First-principles data

We ran r2SCAN on Se substituting for S (6-fold site) in ikunolite (Bi4S3) (R-3m) (1 in 12) (remark: doubtful: it includes the strain energy of another functional's geometry) and found that its substitutional energy is 0.09 eV.
We ran r²SCAN+SOC on a scandium atom occupying a hafnium lattice site in cubic HfRu$_3$C (No. 221) (site fraction 1/8) and found that its substitutional energy is 0.10 eV.
When a hafnium atom occupying an yttrium lattice site in monoclinic yttrium pentaphosphide (No. 11) (site fraction 1/6) is calculated with r²SCAN+SOC, the substitutional energy is 1.69 eV.
When a germanium atom occupying an indium lattice site (next to 2 N) in orthorhombic In$_4$N$_3$As (No. 25) (site fraction 1/16) is calculated with MACE-MPA-0 (machine-learned potential), the substitutional energy is 0.27 eV.
When a gold atom occupying an iridium lattice site (site 1 of 3) in tetragonal La$_2$Ir$_4$NiGe$_3$ (No. 115) (site fraction 1/12) is calculated with HSE06, the substitutional energy is 1.46 eV.
When As substituting for Sb (4-fold site) in Sr2PdCu4Sb3 (C222) (1 in 9) is calculated with HSE06, the substitutional energy is 0.12 eV.
We ran PET-OMat-S (machine-learned potential) on an indium atom occupying a zinc lattice site (next to 9 Ni and 3 Zn) in hexagonal Ni$_3$Zn$_4$ (No. 176) (site fraction 1/16) and found that its substitutional energy is 0.41 eV.
We ran r2SCAN on an iron atom occupying a zinc lattice site (site 1 of 3) in orthorhombic CdZn$_5$Se$_6$ (No. 21) (site fraction 1/10) and found that its substitutional energy is 1.19 eV.
We ran SevenNet-l3i5 (machine-learned potential) on a silver atom occupying a magnesium lattice site in cubic MgLaCuZn (No. 216) (site fraction 1/8) and found that its substitutional energy is 0.25 eV.
When a lithium atom occupying a palladium lattice site (next to 7 Ga, 1 Hf and 6 Pd) in trigonal HfPd$_3$Ga$_2$ (No. 164) (site fraction 1/18) is calculated with r²SCAN+SOC (remark: doubtful: it includes the strain energy of another functional's geometry), the substitutional energy is 0.39 eV.
When a niobium atom occupying a palladium lattice site in L12 PdCu$_3$ (site fraction 1/8) is calculated with optPBE-vdW, the substitutional energy is 1.42 eV.
When Ni substituting for Pd (site 2 of 3) in Hf4RhPd3 (Pm) (1 in 12) is calculated with PET-OMat-S (machine-learned potential), the substitutional energy is 0.44 eV.
When a phosphorus atom occupying a germanium lattice site (site 1 of 3) in monoclinic Ti$_5$Pt$_3$Ni$_2$Ge$_5$ (No. 5) (site fraction 1/10) is calculated with MACE-MPA-0 (machine-learned potential), the substitutional energy is -0.07 eV.
We ran SCAN+rVV10 on a carbon atom occupying a nitrogen lattice site in hexagonal Zr$_2$InN (No. 194) (site fraction 1/8) (remark: doubtful: it includes the strain energy of another functional's geometry) and found that its substitutional energy is 1.50 eV.
We ran PBEsol on an iridium atom occupying a platinum lattice site (4-fold site) in monoclinic Pd$_3$Pt$_2$NiGe$_3$ (No. 6) (site fraction 1/8) and found that its substitutional energy is 0.65 eV.
When an iron atom occupying a titanium lattice site in A15 Ti$_3$Pt (site fraction 1/24) is calculated with r2SCAN (remark: doubtful: the cells may be in different spin or electronic states, so their differences needn't come from the stated change), the substitutional energy is 0.16 eV.
We ran HSE06 on Hf substituting for Ti (site 3 of 3) in Ti3SiO8 (Pm) (1 in 6) and found that its substitutional energy is -0.75 eV.
We ran GAM on a phosphorus atom occupying a sulfur lattice site in tetragonal Ag$_2$HgGeS$_4$ (No. 121) (site fraction 1/16) (remark: doubtful: it includes the strain energy of another functional's geometry) and found that its substitutional energy is 1.45 eV.
When a cobalt atom occupying an iron lattice site in tetragonal Fe$_2$TlS$_2$ (No. 139) (site fraction 1/10) is calculated with MS0 (remark: doubtful: it includes the strain energy of another functional's geometry), the substitutional energy is -0.09 eV.
We ran LDA on Sb substituting for B in Mg3BN3 (P4/mmm) (1 in 8) (remark: doubtful: it includes the strain energy of another functional's geometry) and found that its substitutional energy is 5.85 eV.
We ran AM05 on an antimony atom occupying a sulfur lattice site (site 1 of 3) in beta-indium sulphide (site fraction 1/24) (remark: doubtful: it includes the strain energy of another functional's geometry) and found that its substitutional energy is 2.40 eV.
We ran r2SCAN on an arsenic atom occupying a zinc lattice site (site 2 of 3) in 6H-zinc(II) sulfide (No. 186) (site fraction 1/24) and found that its substitutional energy is 4.26 eV.
We ran MACE-MPA-0 (machine-learned potential) on a zinc atom occupying an indium lattice site in hexagonal gadolinium indate (site fraction 1/6) and found that its substitutional energy is 1.35 eV.
When a barium atom occupying a strontium lattice site in tetragonal SrCuIn$_3$ (No. 107) (site fraction 1/5) is calculated with PBEsol, the substitutional energy is -0.11 eV.